Calculated properties

When the reaction [C5H4N]* + Hf(NEtMe)4 → NEtMe* + [C5H4N]Hf(NEtMe)3* (Hf(NEtMe)4 = tetrakis(ethylmethylamido)hafnium) at a full inhibitor layer of pyridine (bound by pyridine → C5H4N* + ½ H2; 4.7 per nm²), less one molecule per cell, on Cu (111), bare (1.48 nm² slab cell, gas phase at 10 Pa) is calculated with transition-state theory on optB88-vdW//r²SCAN+rVV10 (remark: not checked against measurements; a surface atom is drawn up, over an unknown barrier; from a constrained structure, not a true saddle; the final products' energy is unknown; with estimated vibrations), the log10 of the net rate per site in s⁻¹, ignoring competing reactions (150 °C) is -21.0, the log10 of the net rate per site in s⁻¹, ignoring competing reactions (250 °C) is -17.8 and the log10 of the net rate per site in s⁻¹, ignoring competing reactions (350 °C) is -15.6. When a Zn atom (bonded to 4 O; 3.54 Å from the defect) at an O vacancy (charge +2; the missing O was bonded to 1 Ga and 3 Zn; nearest metals Zn at 2.1 Å, Zn at 2.1 Å, Ga at 2.1 Å, Zn at 2.3 Å and Ga at 3.1 Å) in amorphous InGaZnO4 is calculated with LAK on r²SCAN geometries (remark: such values missed their lab check; a learned potential made the glass; the sign means little, as η is near 1), the quadrupole coupling C_Q of ⁶⁷Zn is 14.7 MHz. We ran LAK on r²SCAN geometries on an O atom (bonded to 1 In and 2 Ga; 2.60 Å from the defect) at interstitial H (charge -1; as H on metal; nearest metals Ga at 1.6 Å, In at 2.2 Å, Ga at 3.0 Å, Zn at 3.0 Å and Ga at 3.3 Å) in amorphous oxide with a metal composition of In:Ga:Zn = 2:3:1 (remark: such values missed their lab check; a learned potential made the glass; usually not the lowest form at this charge; includes a lasting rearrangement of the glass) and found that its quadrupole coupling C_Q of ¹⁷O is 5.25 MHz. When the surface reaction CH2C(O)O_ads → CHC(O)O_ads + H_ads on single-crystal Mo(321) is calculated with harmonic transition-state theory on rev-vdW-DF2 (remark: this method missed its lab check on barriers), the log10 of the forward rate constant in s⁻¹ (200 °C) is 8.3, the log10 of the forward rate constant in s⁻¹ (300 °C) is 9.1, the log10 of the forward rate constant in s⁻¹ (400 °C) is 9.8 and the log10 of the backward rate constant in s⁻¹ (300 °C, per site at unit coverages) is 4.4. When a C atom (in C3H8N; bonded to 2 H, N and C; one of 2 alike) of reacted Hf(NEtMe)4 (split into C6H16HfN2 (on O and Si) and 2 × C3H8N (on Si)) on SiO2 (amorphous, dried, strained and exposed Si, free OH: 1.4/nm²) (at a coverage of 0.69/nm²) is calculated with r²SCAN+rVV10 (remark: one small patch, and a learned potential made the glass; the surface is metastable, as it has a lower form; other products may be lower), the bond length C-H is 1.10 Å, the bond length C-N is 1.46 Å, the bond length C-C is 1.52 Å and the height above the adsorbate-free surface's top heavy atom is 0.5 Å. We ran rev-vdW-DF2 on a supported Au_6 cluster on bare MgO(100) (lowest-energy structure found, unreacted with the surface) (remark: the same calculation in r2SCAN+rVV10 missed its lab check; a larger cell may hold a lower, longer shape; the program warned about an electronic state) and found that its energy to detach one atom as an isolated adatom is 2.17 eV. We ran r²SCAN ΔSCF on r²SCAN+rVV10 geometries on a C atom (in C6H12; bonded to 2 H and 2 C; one of 2 alike) of reacted 3-hexyne (turned into C6H11 (with H from the slab, on H and Ru)) on Ru(0001), with a full layer of H in fcc hollows (coverage 0.99 per nm²) (remark: not checked against measurements; other products may be lower) and found that its core-level C 1s binding-energy shift (relative to C bonded to 2 H and 2 C in gaseous hexyne, after adding the adsorbate-free surface's work function) is -2.11 eV, its initial-state part of the C 1s shift (relative to C bonded to 2 H and 2 C in gaseous hexyne, after adding the adsorbate-free surface's work function) is 0.17 eV and its final-state (screening) part of the C 1s shift (relative to C bonded to 2 H and 2 C in gaseous hexyne, after adding the adsorbate-free surface's work function) is -2.28 eV. We ran PBE0-D3(BJ)//ωB97X-D3(BJ) on gaseous SbH2(OiPr) (name: dihydrido(isopropoxo)antimony) (remark: not checked against measurements; the ion is at best metastable) and found that its adiabatic ionization energy is 8.62 eV. We ran ωB97X-D3(BJ) on gaseous SnEt3Cl⁺ (doublet, cation of: chlorotriethyltin) and found that its shortest Sn-C distance (center to ligand) is 2.115 Å, its longest Sn-C distance (center to ligand) is 2.452 Å, its Sn-Cl distance is 2.289 Å, its smallest C-Sn-C angle is 98 degrees, its largest C-Sn-C angle is 133 degrees and its smallest C-Sn-Cl angle is 95 degrees. When one Ru adatom on strained Ir(111) (ε_xx = ε_yy = +1.5%) is calculated with r²SCAN+rVV10 (remark: functionals disagree on its spin), the distance to the nearest Ir atom (at its lowest site) is 2.45 Å, the height above the clean surface's outermost atom (at its lowest site) is 1.79 Å, the Bader charge (at its lowest site) is 0.32 e, the magnitude of its Hirshfeld spin moment (at its lowest site) is 2.16 μB and the energy in the hcp hollow less that in the fcc hollow is -0.114 eV. We ran scalar-relativistic CCSD(T) on the H–Sn pair (neutral atoms, isolated) (state: lowest found, energy reference: free atoms) (remark: not checked against measurements) and found that its interaction energy (0.6 Å apart) is 67.10 eV, its interaction energy (0.7 Å apart) is 40.95 eV, its interaction energy (0.8 Å apart) is 25.53 eV, its interaction energy (0.9 Å apart) is 15.50 eV, its interaction energy (1 Å apart) is 8.896 eV and its interaction energy (1.1 Å apart) is 4.518 eV. When the band of the rock of NH3 bonded to Ga (mixed with the wag of NH2 bonded to Ga; the higher in wavenumber of 2 such; 3 modes per cell) on NH2/NH3-terminated GaN(0001) (3:1 ratio, all surface Ga atoms capped) (cell covering 1.0 square nanometres) is calculated with r²SCAN+rVV10 (remark: the slab has an unscreened polarization field), the harmonic wavenumber of the band's lowest mode is 933 cm-1 and the harmonic wavenumber of the band's highest mode is 943 cm-1. We ran r²SCAN-D4//ωB97X-D3(BJ) on gaseous Ni(allyl) (name: (allyl)nickel) (remark: not checked against measurements) and found that its vertical ionization energy is 6.82 eV, its adiabatic ionization energy is 6.62 eV, its vertical electron affinity is 0.80 eV, its adiabatic electron affinity is 0.79 eV and its anion vertical detachment energy is 0.89 eV. We ran r²SCAN molecular dynamics on a struck As lattice atom in cubic AsGa in F-43m ([0.75 0.4 1] knock-on in a 144-atom cell at 0 K, 4-fold coordinated by Ga, launched 54° from the vector to a bonded neighbour, initial line of flight passing 1.3 Å from the As atom 3.8 Å ahead) (remark: not checked against measurements; from the kinematics of one head-on collision with a free atom) and found that its minimum H ion energy to give the threshold recoil (for any lasting damage) is 261 eV, its minimum He ion energy to give the threshold recoil (for any lasting damage) is 71.1 eV, its minimum B ion energy to give the threshold recoil (for any lasting damage) is 31.1 eV, its minimum F ion energy to give the threshold recoil (for any lasting damage) is 21.2 eV, its minimum Ar ion energy to give the threshold recoil (for any lasting damage) is 15.1 eV and its minimum As ion energy to give the threshold recoil (for any lasting damage) is 13.7 eV. We ran harmonic transition-state theory on rev-vdW-DF2 on the reaction CNH2* → CNH* + H* on Si-terminated ZrSi2(021) (axes c < a < b) (remark: this method missed its lab check on barriers) and found that its log10 of the forward rate constant in s⁻¹ (200 °C) is 6.5, its log10 of the forward rate constant in s⁻¹ (300 °C) is 7.7, its log10 of the forward rate constant in s⁻¹ (400 °C) is 8.6 and its log10 of the backward rate constant in s⁻¹ (300 °C, per site at unit coverages) is 4.3. We ran GGA-PBEsol on an anatase TiO2 supercell of 16 formula units with 1 Ti replaced by Sc and 1 H added interstitially (lowest arrangement found, stress-free, space group Pm, the ideal anatase cell's axes a ≤ b, single domain at 0 K and fixed strain) (remark: the same calculation in r2SCAN+rVV10 missed its lab check) and found that its permittivity between fields of ±1 MV/cm (along a) is 65.8, its polarization induced by 1 MV/cm (along a, in the stiffer sense) is 5.69 μC/cm², its energy density stored at 1 MV/cm (along a, in the stiffer sense) is 2.76 J/cm³, its polarization induced by 1 MV/cm (along a, in the softer sense) is 5.79 μC/cm² and its energy density stored at 1 MV/cm (along a, in the softer sense) is 2.80 J/cm³. When the O(C)–O(C) center in 4H-CSi (4H polytype, charge +2, C1 symmetry, atom: the defect's O with the shorter distance to its nearest Si, with 3 Si as neighbours) is calculated with r²SCAN, the single-atom (Einstein) wavenumber (stiffest axis, with all other atoms held) is 587 cm-1, the single-atom (Einstein) wavenumber (middle axis, with all other atoms held) is 535 cm-1 and the single-atom (Einstein) wavenumber (softest axis, with all other atoms held) is 344 cm-1. We ran ωB97X-D3(BJ) on gaseous SiMeI⁻ (doublet, anion of: iodo(methyl)silicon) and found that its Si-C distance is 1.943 Å, its Si-I distance is 2.629 Å and its C-Si-I angle is 94 degrees. We ran LAK + Boltzmann transport with a constant mean free path on YNiGe3 in Cmmm (r2SCAN structure, axes a < c < b) (remark: not checked against measurements) and found that its transverse orbital magnetoresistance Δρ/ρ (averaged over three axes, with field times mean free path at 100 T nm) is 2.5 %, its transverse orbital magnetoresistance Δρ/ρ (averaged over three axes, with field times mean free path at 1000 T nm) is 63 %, its longitudinal orbital magnetoresistance Δρ/ρ (averaged over three axes, with field times mean free path at 100 T nm) is 0.95 % and its longitudinal orbital magnetoresistance Δρ/ρ (averaged over three axes, with field times mean free path at 1000 T nm) is 17 %. When 3:1:2 amorphous In-W-Zn oxide (In:W:Zn atomic ratio) is calculated with r²SCAN (remark: a learned potential made the glass; not checked against measurements), the share of Zn atoms with coordination number 3 is 2 %, the share of Zn atoms with coordination number 4 is 71 %, the share of Zn atoms with coordination number 5 is 25 % and the share of Zn atoms with coordination number 6 is 2 %. We ran RPBE on a supported Au_3 cluster on bare ZrN(100) (lowest-energy structure found, unreacted with the surface) (remark: the same calculation in r2SCAN+rVV10 missed its lab check) and found that its binding energy per atom against isolated adatoms (positive if bound) is -0.09 eV, its energy per atom relative to the bulk metal is -0.09 eV and its binding energy per atom against free atoms (positive if bound) is 2.55 eV. When the gas-phase reaction Ir(MeCp)(chd) → Ir(MeCp) + chd (chd: 1,3-cyclohexadiene) is calculated with ωB97M(2)//PBE0-D3(BJ) (remark: not checked against measurements), the reaction enthalpy at 298 K is 500.8 kJ/mol. We ran HSE on Ge(Mg) in rutile F2Mg in P4_2/mnm (Δμ_i = 0 for all elements, relative to the elemental phases) (remark: not checked against measurements) and found that its formation energy with Fermi level in mid gap is 6.03 eV, its most stable charge with Fermi level in mid gap is 0.00 e, its formation energy with Fermi level at valence band top (charge +2) is -3.00 eV, its formation energy with Fermi level at valence band top (charge 0) is 6.03 eV and its formation energy with Fermi level at valence band top (charge -1) is 14.95 eV. When the aqueous cleavage of the B-O bond of B(OH)2-OPO(OH)2 (a cluster model of borophosphosilicate glass) by F⁻ (3 added explicit waters, c(etchant) = 1 mol/L, along the associative path) is calculated with PBE0-D3(BJ)/SMD//B3LYP-D4 (remark: this method missed its lab check), the Gibbs energy of the reactant complex relative to the separated reactants (25 °C) is -36.2 kJ/mol, the Gibbs energy of the first transition state relative to the separated reactants (B-F forms and H transfer, 25 °C) is -1.9 kJ/mol, the Gibbs energy of the intermediate relative to the separated reactants (adduct, 25 °C) is -42.2 kJ/mol, the Gibbs energy of the second transition state relative to the separated reactants (B-O breaks, 25 °C) is -7.2 kJ/mol and the Gibbs energy of the product complex relative to the separated reactants (25 °C) is -47.4 kJ/mol.